DFT results

Within PET-OMat-S (machine-learned potential), a P$_{Se}$ center in Sn$_2$S$_3$Se (space group Ima2, #46) (on 1 of 4 sublattice sites) is found to have a substitution energy of 1.61 eV.

Within GGA-PBEsol, an O$_{N}$ center (site 3 of 4) in α-Si$_3$N$_4$ (space group P31c, #159) (on 1 of 16 sublattice sites) (remark: doubtful: it includes the strain energy of another functional's geometry) is found to have a substitution energy of 0.88 eV.

Within r²SCAN, a Sb$_{Si}$ center in PbSiGe$_2$ (space group P$\bar{4}$m2, #115) (on 1 of 8 sublattice sites) (remark: doubtful: it includes the strain energy of another functional's geometry) is found to have a substitution energy of 0.40 eV.

A Ga$_{Si}$ center (site 2 of 2) in 4H-SiC (on 1 of 16 sublattice sites) was studied in GGA-PBEsol, where its substitution energy equals 2.55 eV.

Within GGA-PBEsol, a Co$_{Ru}$ center in Ru$_2$NbTi (space group P4/mmm, #123) (on 1 of 16 sublattice sites) is found to have a substitution energy of 0.37 eV.

Bi substituting for V in rutile VO2 (space group P42/mnm) (1 in 8) was studied in BLYP (remark: doubtful: it includes the strain energy of another functional's geometry), where its substitution energy equals 5.52 eV.

Within GGA-PBEsol, a Ni$_{Co}$ center in B20 CoSi (space group P2$_1$3, #198) (on 1 of 16 sublattice sites) is found to have a substitution energy of 0.19 eV.

Within r²SCAN+rVV10, a P$_{S}$ center in MoWS$_2$Te$_2$ (space group P$\bar{6}$m2, #187) (at a (0001) biaxial strain of -1.6% (ordered structure's axes), site fraction 1/8) is found to have a substitution energy of 1.33 eV.